[PBEsol] Al solute at a Σ7 (111) twist boundary in fcc Cu, one solute atom per 1.16 nm² (remark: only its sign in r2SCAN was checked against measurements): free-surface minus interface segregation energy per solute atom (Rice-Wang, negative = embrittling), with the most stable site on either fracture surface = -0.11 eV
[HSE06] silicon dangling bond with three oxygen back bonds near the interface between SiO2 and Si(001) (model 2), 2.6 Å into the amorphous SiO2 from interface 1 (remark: one site in one model; shallow levels aren't counted; its depth differs with its charge): stable charge state q for E_F = E_V (Si) = 1 e, defect charge state with the Fermi level at the Si conduction band edge = 0.00 e
[B2GP-PLYP-D3(BJ)//ωB97X-D3(BJ)] gas-phase dissociative electron attachment e⁻ + HfCpH → HfH⁻ + Cp (remark: not checked against measurements; a ground state's spin is unsure; a structure keeps a stray imaginary mode): thermodynamic threshold energy at 0 K = 4.46 eV
[HSE06] oxygen vacancy in amorphous indium–zinc oxide (In:Zn atomic ratio 1:2), 26 sampled sites that can trap electrons, Fermi level at the conduction band minimum (remark: a learned potential made the glass; not checked against measurements): share of sites most stable in charge state +2 = 81 %, share of sites most stable in charge state 0 = 19 %
[ωB97M-V/SMD//B3LYP-D4] third transition state in the aqueous cleavage of the Si-Si bond of Si(OH)3-SiH3 (a cluster model of silicon) by NH3, 3 further explicit waters, etchant at 1 mol/L, associative path; at this point: H transfer: partial charge on the central Si from IAO population analysis = 1.91 e, leaving-silicon IAO charge = -0.06 e
[PBEsol] Be-alloyed rock-salt MgO containing 1 Be in place of Mg per 16 formula units, (111) film at -2% biaxial strain, space group Cm, pseudocubic axes a ≤ b ≤ c (remark: the same calculation in PBEsol on the r2SCAN+rVV10 structure missed its lab check): clamped-ion permittivity ε_∞,a = 3.17, ε_∞ (E ∥ b) = 3.17, clamped-ion dielectric constant in the c direction = 3.17
[PBEsol on HSE06 geometries] wurtzite AlN [P6_3mc], hydrogen–nitrogen complex (H_i–N_i), charge -1, spin 1/2, about Cs symmetry, nucleus: Al with 4 N at 1.76 to 1.92 Å, 1.76 Å from the atom with the most spin (remark: this charge is never the stable one): net spin within the atom's Voronoi cell = 0.002 electrons
[ωB97M-V//ωB97X-D3(BJ)] electron-attachment-induced PF3 loss from gas-phase RhH(PF3)3 giving RhH(PF3)2⁻ (remark: not checked against measurements): thermodynamic threshold energy at 0 K = -0.04 eV
[optB86b-vdW] bilayer of α-In2Se3 (fourfold side down) on α-In2Se3 (fourfold side up) in AcBbA CbBaC stacking, sites lettered from the bottom, anions in capitals (remark: not checked against measurements): rigid-layer shear mode frequency = 13.4 cm-1, interlayer breathing mode of rigid layers = 20.7 cm-1
[optB88-vdW//rev-vdW-DF2] anti-NiAs-type MoH (remark: not checked against measurements): formation energy per atom = 0.03 eV atom⁻¹
[rev-vdW-DF2] Hf in place of one Si atom 2.5 Å below the Si-terminated tetragonal WSi2(112) surface: z(Hf) − z(top atoms of clean surface) = -2.43 Å, deviation of the hafnium atom from the regular lattice position = 0.15 Å, shortest d(Hf–Si) = 2.65 Å, shortest d(Hf–W) = 2.70 Å, Hf Bader charge = 1.22 e, Δr_max (host atoms) = 0.57 Å
[HSE06 on r²SCAN+rVV10 geometries] a free-standing (100) film of 6 cation layers cut from cubic (Fm-3m) HfO2, bare, held to its symmetry (remark: not checked against measurements; keeps its phase only while its symmetry is held; the k-mesh can miss a band edge): two-surface average ionization energy (IE) = 7.60 eV, EA (average of both surfaces) = 4.04 eV, theoretical band-gap energy (counting any surface states) = 3.57 eV